Compound	Space group	System	Theory	Remark	Highest transition-state energy, with the substitutional dopant as the zero of energy [eV]
cubic tantalum metal	Im-3m	Cu_i migration	optB86b-vdW on r2SCAN geometries	the same calculation in r2SCAN missed its lab check	3.03